Computed values

We ran DFT (r2SCAN) on tetragonal ZnGa2SnN4 [I-4] and found that its shear elastic modulus is 90 GPa and its E-modulus is 229 GPa. We ran r2SCAN+U on orthorhombic CaMnGaO4 [Pmc2_1] and found that its net spin moment is 0.0 μ_B/atom. When the (0001) surface of Pt8Zn [R-3] is calculated with DFT (r2SCAN), the specific surface energy is 1.5 J/m^2. When RaCu2TiS4 [P2221] is calculated with r2SCAN+rVV10, the volumetric mass density is 4.53 g cm⁻³, the formation energy with respect to competing phases is -11 meV atom⁻¹ and the crystal binding energy relative to isolated atoms is 4.73 eV/atom. When CoAlSi [F-43m] is calculated with DFT (r2SCAN), the formation enthalpy is -0.3 eV/atom. We ran DFT-PBEsol on CrSi2-type niobium digermanide (elements: metals) and found that its formation energy E_f of the most favorable swap defect between two different elements is 3.94 eV. When orthorhombic CuNbS3 [Pnma] is calculated with DFT (r2SCAN), the volumetric mass density is 4.20 g cm⁻³, the formation energy with respect to competing phases is -17 meV atom⁻¹ and the crystal binding energy relative to isolated atoms is 4.73 eV/atom. When the neutral V_O defect in monoclinic Hf4SbO6(AsO4)3 [Cm] (O-rich chemical potentials) is calculated with DFT (r2SCAN), the ΔEf is 1.4 eV. When LaBiAl2O6 [Cmc21] is calculated with DFT (r2SCAN), the electron density-of-states effective mass is 1.98 m_e, the hole density-of-states effective mass is 2.75 m_e, the smallest vertical gap to the next band up among states near the conduction band edge is 0.00 eV, the electron effective mass in the lightest direction is 1.08 m_e, the m*e along the heaviest axis is 1.27 m_e and the energy separation between the CBM and the opposite-spin conduction band edge is 0.00 eV. We ran DFT (r2SCAN) on a cubic PaPtAl(111) slab [F-43m] and found that its specific surface energy is 1.5 J/m^2. When orthorhombic ScZrW2MoC5 [Pmn2_1] is calculated with DFT (r2SCAN), the volumetric mass density is 9.92 g cm⁻³ and the electronic DOS g(EF) is 0.38 per eV per atom. When a tetragonal Fe5Ga2Si(100) slab [I4/mmm] is calculated with DFT (r2SCAN), the specific surface energy is 1.7 J/m^2. We ran DFT (r2SCAN) on W2Be3Si [R-3m] and found that its shear elastic modulus is 166 GPa and its E-modulus is 404 GPa. We ran DFT (r2SCAN) on trigonal Ag3Si8H8I3 [P321] and found that its net spin moment is 0.0 μ_B/atom. When rhombohedral Li2PbTeO6 [R-3] is calculated with hybrid DFT (HSE06), the calculated energy gap is 3.4 eV. We ran DFT (r2SCAN) on orthorhombic Mo3OS5 [Cmc2_1] and found that its shear elastic modulus is 28 GPa and its E-modulus is 70 GPa.